1. double perovskite MnNiY2O6, temperature: 300: Boltzmann equation in r2SCAN (remark: without scattering by spins) κ_l,avg (300 K, phonon BTE, r2SCAN) 7.49 W/(m K), r2SCAN BTE phonon thermal conductivity κ_ph in the direction of poorest heat conduction at 300 K 7.06 W/(m K), highest-to-lowest directional ratio of lattice thermal conductivity κ_l at 300 K obtained by solving the BTE with r2SCAN force constants 1.15
2. orthorhombic In2MgGeN4 (space group No. 31), temperature: 300: Boltzmann equation in r2SCAN+rVV10 κ_l,avg (300 K, phonon BTE, r2SCAN) 45.97 W/(m K), r2SCAN BTE phonon thermal conductivity κ_ph in the direction of poorest heat conduction at 300 K 43.07 W/(m K), highest-to-lowest directional ratio of lattice thermal conductivity κ_l at 300 K obtained by solving the BTE with r2SCAN force constants 1.17, r2SCAN+vdW average phonon linewidth-to-frequency ratio at 300 K 0.4 %, coherence fraction κ_C/(κ_P + κ_C) at 300 K from r2SCAN BTE calculations 0.25 %
3. cubic ordered Mg0.75Zn0.25S (space group No. 215): Boltzmann equation in r2SCAN κ_l,avg (300 K, phonon BTE, r2SCAN) 17.73 W/(m K), r2SCAN BTE phonon thermal conductivity κ_ph in the direction of poorest heat conduction at 300 K 17.73 W/(m K), highest-to-lowest directional ratio of lattice thermal conductivity κ_l at 300 K obtained by solving the BTE with r2SCAN force constants 1.00, r2SCAN BTE mode-averaged phonon linewidth normalized by frequency at 300 K 0.78 %, coherence fraction κ_C/(κ_P + κ_C) at 300 K from r2SCAN BTE calculations 1.52 %
4. orthorhombic V3KO7 (space group No. 59), temperature: 300: Boltzmann equation in r2SCAN (remark: without scattering by spins) κ_l,avg (300 K, phonon BTE, r2SCAN) 1.41 W/(m K), κ_lat along the lowest-conductivity axis (T = 300 K, r²SCAN) 0.64 W/(m K), highest-to-lowest directional ratio of lattice thermal conductivity κ_l at 300 K obtained by solving the BTE with r2SCAN force constants 2.93
5. orthorhombic Ga4Bi2O9 (space group No. 18), temperature: 300: Boltzmann equation in r2SCAN κ_l,avg (300 K, phonon BTE, r2SCAN) 1.73 W/(m K), r2SCAN BTE phonon thermal conductivity κ_ph in the direction of poorest heat conduction at 300 K 1.26 W/(m K), highest-to-lowest directional ratio of lattice thermal conductivity κ_l at 300 K obtained by solving the BTE with r2SCAN force constants 1.78, r2SCAN BTE mode-averaged phonon linewidth normalized by frequency at 300 K 6.39 %, coherence fraction κ_C/(κ_P + κ_C) at 300 K from r2SCAN BTE calculations 30.54 %
6. tetragonal BeZn3Te4 (space group No. 121), temperature: 300, grain: 50: Boltzmann equation in r2SCAN κ_l,avg (300 K, phonon BTE, r2SCAN) 14.46 W/(m K), r2SCAN BTE phonon thermal conductivity κ_ph in the direction of poorest heat conduction at 300 K 13.59 W/(m K), highest-to-lowest directional ratio of lattice thermal conductivity κ_l at 300 K obtained by solving the BTE with r2SCAN force constants 1.10, r2SCAN BTE mode-averaged phonon linewidth normalized by frequency at 300 K 0.69 %, coherence fraction κ_C/(κ_P + κ_C) at 300 K from r2SCAN BTE calculations 0.64 %, r²SCAN κ_l,avg at T = 300 K and grain size d = 50 nm 3.9 W/(m K)
7. tetragonal SnBeCu2Te4 (space group No. 121), temperature: 300: Boltzmann equation in r2SCAN (remark: without scattering by electrons) κ_l,avg (300 K, phonon BTE, r2SCAN) 11.38 W/(m K), r2SCAN BTE phonon thermal conductivity κ_ph in the direction of poorest heat conduction at 300 K 10.17 W/(m K), highest-to-lowest directional ratio of lattice thermal conductivity κ_l at 300 K obtained by solving the BTE with r2SCAN force constants 1.18
8. orthorhombic Al4CO4 (space group No. 36), temperature: 300, grain: 55: Boltzmann equation in r2SCAN κ_l,avg (300 K, phonon BTE, r2SCAN) 47.72 W/(m K), r2SCAN BTE phonon thermal conductivity κ_ph in the direction of poorest heat conduction at 300 K 37.08 W/(m K), highest-to-lowest directional ratio of lattice thermal conductivity κ_l at 300 K obtained by solving the BTE with r2SCAN force constants 1.61, r2SCAN BTE mode-averaged phonon linewidth normalized by frequency at 300 K 0.39 %, coherence fraction κ_C/(κ_P + κ_C) at 300 K from r2SCAN BTE calculations 0.55 %, r2SCAN-BTE mean phonon thermal conductivity κ_ph at 300 K with 55 nm grains 13.95 W/(m K)
9. monoclinic Al2Te2Se (space group No. 9), temperature: 300: Boltzmann equation in r2SCAN+rVV10 κ_l,avg (300 K, phonon BTE, r2SCAN) 4.17 W/(m K), r2SCAN BTE phonon thermal conductivity κ_ph in the direction of poorest heat conduction at 300 K 3.72 W/(m K), highest-to-lowest directional ratio of lattice thermal conductivity κ_l at 300 K obtained by solving the BTE with r2SCAN force constants 1.35, r2SCAN BTE mode-averaged phonon linewidth normalized by frequency at 300 K 0.94 %, coherence fraction κ_C/(κ_P + κ_C) at 300 K from r2SCAN BTE calculations 1.56 %
10. monoclinic BeHg2Te3 (space group No. 9), temperature: 300: Boltzmann equation in r2SCAN κ_l,avg (300 K, phonon BTE, r2SCAN) 0.72 W/(m K), r2SCAN BTE phonon thermal conductivity κ_ph in the direction of poorest heat conduction at 300 K 0.64 W/(m K), highest-to-lowest directional ratio of lattice thermal conductivity κ_l at 300 K obtained by solving the BTE with r2SCAN force constants 1.21, mean phonon Γ/ω (r2SCAN, 300 K) 5.0 %, r2SCAN coherence fraction κ_C/(κ_P + κ_C) at 300 K 13.22 %
11. AgCuZnSiTe4 (space group I-4), temperature: 300: Boltzmann equation in r2SCAN+rVV10 κ_l,avg (300 K, phonon BTE, r2SCAN) 3.33 W/(m K), r2SCAN BTE phonon thermal conductivity κ_ph in the direction of poorest heat conduction at 300 K 3.18 W/(m K), highest-to-lowest directional ratio of lattice thermal conductivity κ_l at 300 K obtained by solving the BTE with r2SCAN force constants 1.07, r2SCAN BTE mode-averaged phonon linewidth normalized by frequency at 300 K 1.85 %, coherence fraction κ_C/(κ_P + κ_C) at 300 K from r2SCAN BTE calculations 2.71 %
12. tetragonal AlHg2CuTe4 (space group No. 121), temperature: 300, grain: 20: Boltzmann equation in r2SCAN κ_l,avg (300 K, phonon BTE, r2SCAN) 1.52 W/(m K), r2SCAN BTE phonon thermal conductivity κ_ph in the direction of poorest heat conduction at 300 K 1.04 W/(m K), highest-to-lowest directional ratio of lattice thermal conductivity κ_l at 300 K obtained by solving the BTE with r2SCAN force constants 1.69, r2SCAN BTE mode-averaged phonon linewidth normalized by frequency at 300 K 4.03 %, coherence fraction κ_C/(κ_P + κ_C) at 300 K from r2SCAN BTE calculations 5.42 %, r²SCAN κ_l,avg at T = 300 K and grain size d = 20 nm 0.671 W/(m K)